Calculated properties

| compound | symmetry | system | theory | result |
|---|---|---|---|---|
| BaFeSi3 | I4mm, tetragonal | (100) slab, 10.6 Å thin film | PBEsol | mean distance to the nearest neighbour 2.492 Å; distance between the film's outermost nuclei 9.017 Å; shortest distance between two atoms 2.220 Å |
| K2CdSnS4 | I-42m | (001) surface, 6.7 Å film | HSE06 | mean distance to the nearest neighbour 2.546 Å; distance between the film's outermost nuclei 7.396 Å; shortest distance between two atoms 2.311 Å |
| Co2YZn | R3m, rhombohedral | (11-20) slab, 6.0 Å thin film | PBEsol | mean distance to the nearest neighbour 2.436 Å; distance between the film's outermost nuclei 4.335 Å; shortest distance between two atoms 2.200 Å |
| Al3Co4Ni | R3m, rhombohedral | (11-20) slab, 3.9 Å thin film | PBEsol | mean distance to the nearest neighbour 2.350 Å; distance between the film's outermost nuclei 3.031 Å; shortest distance between two atoms 2.210 Å |
| ordered Sn0.5Ge0.5Sb2Te4 | Pm, monoclinic | two-dimensional structure, 1L | rVV10 | mean distance to the nearest neighbour 3.021 Å; height between the outermost atoms 11.51 Å; lattice constant a 4.342 Å; lattice constant b 7.526 Å |
| CaFeGe2Mn | I-4m2, tetragonal | (100) slab, 7.7 Å thin film | PBEsol | mean distance to the nearest neighbour 2.470 Å; distance between the film's outermost nuclei 6.130 Å; shortest distance between two atoms 2.323 Å |
| Fe4MnNi2Pt | Cm, monoclinic | (010) slab, 6.8 Å thin film | PBEsol | mean distance to the nearest neighbour 2.389 Å; distance between the film's outermost nuclei 5.852 Å; shortest distance between two atoms 2.260 Å |
| Al7Ti3 | C2/m, monoclinic | (110) slab, 3.7 Å thin film | r2SCAN | mean distance to the nearest neighbour 2.667 Å; distance between the film's outermost nuclei 2.624 Å; shortest distance between two atoms 2.645 Å |
| Co2Fe7 | P-3m1, trigonal | (10-10) slab, 13.7 Å thin film | PBEsol | mean distance to the nearest neighbour 2.378 Å; distance between the film's outermost nuclei 12.49 Å; shortest distance between two atoms 2.258 Å |
| PbYb | P4/mmm, tetragonal | (110) slab, 12.5 Å thin film | r2SCAN | mean distance to the nearest neighbour 3.361 Å; distance between the film's outermost nuclei 10.19 Å; shortest distance between two atoms 3.356 Å |
| RhCo3 | P4/mmm | (110) surface, 7.2 Å film | PBEsol | mean distance to the nearest neighbour 2.390 Å; distance between the film's outermost nuclei 5.596 Å; shortest distance between two atoms 2.335 Å |
| TiNiAg | I4mm | (110) surface, 13.4 Å film | r2SCAN | mean distance to the nearest neighbour 2.497 Å; distance between the film's outermost nuclei 11.26 Å; shortest distance between two atoms 2.321 Å |
| ordered Mg0.4Cd0.6Se0.4Te0.6 | I-4m2, tetragonal | (100) slab, 4.5 Å thin film | HSE06 | mean distance to the nearest neighbour 2.652 Å; distance between the film's outermost nuclei 3.042 Å; shortest distance between two atoms 2.573 Å |
| HfTaNb | P3m1 | (11-20) surface, 9.4 Å film | r2SCAN | mean distance to the nearest neighbour 2.738 Å; distance between the film's outermost nuclei 7.034 Å; shortest distance between two atoms 2.675 Å |
| GeOSc | P4/nmm, tetragonal | (100) slab, 7.4 Å thin film | r2SCAN | mean distance to the nearest neighbour 2.165 Å; distance between the film's outermost nuclei 5.691 Å; shortest distance between two atoms 2.008 Å |
| HfPo | P63/mmc | (11-20) surface, 9.3 Å film | r2SCAN | mean distance to the nearest neighbour 2.894 Å; distance between the film's outermost nuclei 8.138 Å; shortest distance between two atoms 2.780 Å |
| HfPtPd2 | I4/mmm | (100) surface, 4.0 Å film | r2SCAN | mean distance to the nearest neighbour 2.645 Å; distance between the film's outermost nuclei 2.043 Å; shortest distance between two atoms 2.592 Å |
| PdAg2 | Pnma | (001) surface, 13.6 Å film | r2SCAN | mean distance to the nearest neighbour 2.760 Å; distance between the film's outermost nuclei 11.73 Å; shortest distance between two atoms 2.701 Å |
| HfCo6Zn5 | - | (010) film, about 12 Å thick ({110} on the underlying cubic axes), with Li for the outermost Zn | PBEsol | mean distance to the nearest neighbour 2.424 Å; height between the outermost atoms 12.21 Å; distance from a replaced site to the nearest atom of the rest of the film 2.585 Å |
| PRh3Y | I4mm, tetragonal | (100) slab, 5.9 Å thin film | r2SCAN | mean distance to the nearest neighbour 2.354 Å; distance between the film's outermost nuclei 4.152 Å; shortest distance between two atoms 2.183 Å |
| ordered Ba0.5Sr0.5Te | R3m, rhombohedral | (11-20) slab, 4.7 Å thin film | HSE06 | mean distance to the nearest neighbour 3.160 Å; distance between the film's outermost nuclei 2.679 Å; shortest distance between two atoms 3.115 Å |
| La3N6Ta2 | - | (101) thin film, thickness ≈ 12 Å, Cr substituted for the outermost Ta | PBEsol | mean distance to the nearest neighbour 2.087 Å; height between the outermost atoms 10.80 Å; distance from a replaced site to the nearest atom of the rest of the film 1.795 Å |
| Cd5Te6Zn | P31m, trigonal | (10-10) slab, 6.8 Å thin film | HSE06 | mean distance to the nearest neighbour 2.739 Å; distance between the film's outermost nuclei 4.989 Å; shortest distance between two atoms 2.654 Å |
| barium divanadate | C2/m, monoclinic | (110) slab, 18.5 Å thin film | HSE06 | mean distance to the nearest neighbour 1.852 Å; distance between the film's outermost nuclei 16.37 Å; shortest distance between two atoms 1.659 Å |
| Pd2Ni | Immm | (110) surface, 10.8 Å film | r2SCAN | mean distance to the nearest neighbour 2.600 Å; distance between the film's outermost nuclei 8.740 Å; shortest distance between two atoms 2.593 Å |
| Al3Ti2 | P4/m, tetragonal | (110) slab, 4.4 Å thin film | r2SCAN | mean distance to the nearest neighbour 2.694 Å; distance between the film's outermost nuclei 3.334 Å; shortest distance between two atoms 2.648 Å |
| Ag3Cu4 | I4/mmm, tetragonal | (100) slab, 7.1 Å thin film | r2SCAN | mean distance to the nearest neighbour 2.546 Å; distance between the film's outermost nuclei 6.195 Å; shortest distance between two atoms 2.383 Å |
| ordered InP0.5As0.5 | Pca21, orthorhombic | (100) slab, 10.9 Å thin film | r2SCAN | mean distance to the nearest neighbour 2.541 Å; distance between the film's outermost nuclei 9.614 Å; shortest distance between two atoms 2.466 Å |
| LaCuAlSi2 | I-4m2 | (100) surface, 6.1 Å film | r2SCAN | mean distance to the nearest neighbour 2.588 Å; distance between the film's outermost nuclei 4.646 Å; shortest distance between two atoms 2.412 Å |
| FeHf4Si | P4/mcc, tetragonal | (101) slab, 8.2 Å thin film | r2SCAN | mean distance to the nearest neighbour 2.580 Å; distance between the film's outermost nuclei 6.708 Å; shortest distance between two atoms 2.441 Å |
| AsPtSb | P21/c, monoclinic | (110) slab, 8.8 Å thin film | r2SCAN | mean distance to the nearest neighbour 2.500 Å; distance between the film's outermost nuclei 8.385 Å; shortest distance between two atoms 2.358 Å |
| Mg3Zr4 | P63/m, hexagonal | (0001) slab, 7.5 Å thin film | r2SCAN | mean distance to the nearest neighbour 3.058 Å; distance between the film's outermost nuclei 5.218 Å; shortest distance between two atoms 2.965 Å |